{"formula": "B4Ta2Zr", "sg": "Immm, orthorhombic", "case": "compare: mixture", "xc": "GGA-PBEsol", "volume V from the PBE functional revised for solids (PBEsol) [Å³ per atom]": 10.64, "formation energy calculated with the PBEsol functional [eV/atom]": -0.943}
{"formula": "SmOCl", "sg": "P4/nmm", "xc": "r²SCAN", "ρ_calc [g/cm3]": 6.26, "energy relative to competing phases [meV per atom]": -171}
{"formula": "β-KSiH3", "sg": "Pnma", "xc": "HSE", "computed min. direct gap [eV]": 3.14}
{"formula": "Mn2O8Te3", "sg": "C2/c, monoclinic", "xc": "r2SCAN+U, with HSE06's ε∞", "frequency of the highest optical mode at the Γ point (LO–TO splitting included) [cm⁻¹]": 768, "static birefringence Δn(0)": 2.43}
{"formula": "B2BaHfO6", "sg": "R-3c, rhombohedral", "xc": "GGA-PBEsol", "shear modulus [GPa]": 35, "modulus of elasticity in tension [GPa]": 94}
{"formula": "Ga3LaPt", "sg": "I-4m2, tetragonal", "xc": "r²SCAN", "ρ_calc [g/cm3]": 9.19, "energy relative to competing phases [meV per atom]": 92, "E_coh [eV/atom]": 4.46, "N(E_F) [per eV per atom]": 0.40}
{"formula": "LiS2Tb", "sg": "R-3m, rhombohedral", "xc": "r²SCAN", "compression modulus [GPa]": 51}
{"formula": "olivine-type Mg2Se4Si", "xc": "G0W0 from r2SCAN, before the exciton", "one-shot GW bandgap before subtracting the exciton binding energy [eV]": 3.86}
{"formula": "B2 MnZn", "sg": "Pm-3m, cubic", "case": "gap: HSE06, wavelength: 365, period: 100, width: 30, height: 200", "xc": "r2SCAN, with independent particles", "film RI at 365 nm": 3.49, "extinction coefficient k of the film at 365 nm": 2.60}
{"formula": "AsPSnZn", "sg": "I212121, orthorhombic", "case": "temperature: 300, mass of: Zn, mass: 184.0", "xc": "Boltzmann equation in the hybrid HSE06, with Zn's mass set to 184", "relative coherence contribution to the lattice thermal conductivity at 300 K (BTE, HSE06, mass of one element modified) [%]": 0.00, "proportion of heat-carrying phonon scattering due to 4-phonon interactions at 300 K (Peierls-Boltzmann equation, HSE06 hybrid functional, one element assigned a different mass) [%]": 10.0, "Λ_50% of κ_L accumulation (300 K, BTE, HSE06, one element's mass changed) [nm]": 387.2, "HSE06 phonon BTE thermal conductivity in the a direction at 300 K with a modified mass for one atomic species [W/m-K]": 13.38, "κ_ph,b (300 K, HSE06 BTE, modified mass for one atomic species) [W/m-K]": 14.13, "lattice thermal conductivity along the c axis at 300 K (BTE, HSE06) with the atomic mass of one element altered [W/m-K]": 13.93}
{"formula": "MnCo5Ga4", "sg": "R-3m", "case": "(10-14) surface", "xc": "r²SCAN", "workfunction [eV]": 4.59}
{"formula": "L12 Fe3Ni", "sg": "Pm-3m, cubic", "xc": "r²SCAN", "max. atomic moment [μB]": 2.94, "J_s [T]": 2.29, "magnitude of the spin polarisation of the Fermi-level density of states [%]": 74, "energy advantage of parallel spin alignment over the best alternative arrangement [meV per magnetic atom]": 110}
{"formula": "GeSi2S6", "sg": "C2/c", "xc": "Boltzmann equation in r2SCAN", "coherence fraction κ_C/(κ_P + κ_C) at 300 K from r2SCAN BTE calculations [%]": 7.03, "anisotropy factor κ_lat(max)/κ_lat(min) at T = 300 K from the BTE with the r2SCAN meta-GGA": 1.25, "lowest directional κ_L at 300 K (r2SCAN) [W/m-K]": 2.74, "r2SCAN Boltzmann-equation mean phonon linewidth relative to frequency at 300 K [%]": 1.45, "directionally averaged lattice thermal conductivity κ_L at 300 K from the r2SCAN phonon BTE [W/m-K]": 3.03}
{"formula": "Br3NdY", "sg": "C2/m, monoclinic", "xc": "DD-r2SCANH", "remark": "4f levels left out", "excess of the smallest direct bandgap over the fundamental bandgap at the DD-r2SCANH level [eV]": 0.11}
{"formula": "C2NTi3", "sg": "Immm, orthorhombic", "xc": "r2SCAN with the coupling to phonons", "electronic specific heat coefficient γ calculated with r2SCAN [mJ/(mol K²)]": 4.84}
{"formula": "LaCuAl3", "sg": "I4mm", "xc": "Meep, on r2SCAN", "wire-grid polarisation extinction ratio for 365 nm light [dB]": 29.5, "transmission of the wire grid at 365 nm [%]": 69}
{"formula": "Th(TeO3)2", "sg": "P21/c", "xc": "r²SCAN", "formation energy per atom [eV/atom]": -2.13}
{"formula": "CaPd2As", "sg": "Pnma", "xc": "r²SCAN", "compression modulus [GPa]": 102}
{"formula": "orthorhombic barium dichloride", "xc": "HSE", "remark": "with a line 91% as strong at 173 cm⁻¹", "wavenumber of the most intense Raman band calculated with HSE06 [cm⁻¹]": 122}
{"formula": "G-phase Co16Ge7Hf6", "case": "(110) face", "xc": "r²SCAN", "specific surface energy [J/m^2]": 2.12}
{"formula": "MnTaO4", "sg": "P2/c", "xc": "HSE", "computed energy gap [eV]": 2.93}
{"formula": "O13Ti8", "sg": "R-3, rhombohedral", "xc": "r2SCAN+U+rVV10", "compression modulus [GPa]": 164}
{"formula": "Sc2CoZn", "sg": "P4/mmm", "xc": "r²SCAN", "compression modulus [GPa]": 88}
{"formula": "CuMnO4P", "sg": "Cmcm, orthorhombic", "xc": "r2SCAN+U", "volume per atom [Å³ per atom]": 10.9}
{"formula": "IrTa8", "sg": "R-3, rhombohedral", "case": "(11-23) face", "xc": "r2SCAN+rVV10", "specific surface energy [J/m^2]": 3.00}
{"formula": "LiRhAl3", "sg": "Cmcm", "xc": "r2SCAN+rVV10, for the best-conducting or the mean polarisation", "remark": "above a zero of ε1 at 1.70 eV that is too damped to count", "E_pl of the lowest plasmon mode (best-conducting or average polarization) [eV]": 18.41}
{"formula": "wolframite-type scandium orthoniobate", "sg": "P2/c, monoclinic", "xc": "r2SCAN with independent particles and HSE06's gap, at 589 nm", "birefringence at 589 nm (if below the direct band gap)": 0.117, "index of refraction at λ = 589 nm (if hν is below the direct bandgap)": 2.21}
{"formula": "O3SrZn2", "sg": "Immm, orthorhombic", "xc": "G0W0 from r2SCAN (with r2SCAN's spin-orbit coupling added)", "computed direct QP gap (G₀W₀+SOC) [eV]": 4.08}
{"formula": "Al2BaO7Sb2", "sg": "R32, rhombohedral", "xc": "r²SCAN", "formation energy per atom [eV/atom]": -2.55}
{"formula": "Ba2O6SbSc", "sg": "Fm-3m, cubic", "xc": "r²SCAN", "magnetization M [μ_B/atom]": 0.00}
{"formula": "Nb5RhTa6", "sg": "Immm, orthorhombic", "xc": "r2SCAN, from the optical spectrum", "ħω_p (Drude) [eV]": 6.04}
{"formula": "PdTe2", "sg": "P-3m1", "case": "(0001) surface", "xc": "r2SCAN+rVV10", "specific surface energy [J/m^2]": 0.37}